Calculated properties

Compound  Space group  Case  Method  Remark  Result  measured
2H-WSSe  P63mc  sheet, 3 layers  DFT-PBE  doubtful  valence band maximum below the vacuum level 5.7 eV  -
Mg2CdZnO4  Cm, No. 8  neutral zinc vacancy, 32-atom cell, from the pure elements  PET-OMat-S+D3(BJ) (machine-learned potential)  -  ΔEf 5.8 eV  -
HfW (110) surface  Pm-3m, No. 221  7.0 Å film  DFT-PBEsol  -  average nearest-neighbor distance 2.796 Å; film thickness measured between the outermost atomic centers 4.610 Å; minimum nearest-neighbour distance 2.757 Å  -
Si2GeSn  P3m1, No. 156  neutral silicon vacancy (next to 1 Si and 3 Sn), 36-atom cell, from the pure elements  RPBE  -  ΔEf 1.3 eV  -
Cu  Fm-3m  (110) surface, 9.0 Å film  PBE+D3  doubtful: it includes the strain energy of another functional's geometry  surface energy 2.3 J/m2  Cu (Fm-3m): mean surface energy = 1.65 J/m²
PbSi2GeSn2  P3m1  -  DFT-PBEsol  -  average volume per atom 28 Å3/atom  -
ZrGeO4 (100) surface  I-4m2, No. 119  7.7 Å film  r2SCAN+rVV10  doubtful: it includes the strain energy of another functional's geometry  surface energy 1.1 J/m2  -
ZrCuSiP  P4/nmm, No. 129  neutral silicon-on-copper antisite defect, 32-atom cell, from the pure elements  PET-OMat-S (machine-learned potential)  -  ΔEf 1.7 eV  -
SnSiO4 (010) surface  Cmmm, No. 65  12.9 Å film  LAK  doubtful: it includes the strain energy of another functional's geometry  surface energy 1.4 J/m2  -
antifluorite Li2O  -  sodium-for-lithium substitution, 1 in 16  r2SCAN+D3(BJ)  doubtful: it includes the strain energy of another functional's geometry  ΔE_sub 1.7 eV  -
zircon-type LuPO4  I41/amd  neutral P-on-Lu antisite, 36-atom cell  DFT-PBEsol  -  average displacement of first-nearest-neighbor atoms away from the defect site 0.008 Å; maximum host-atom displacement 0.277 Å  -
HfTiS2Se2  P2/m  -  r2SCAN+D3(BJ)  -  ΔEf -1.6 eV atom⁻¹  -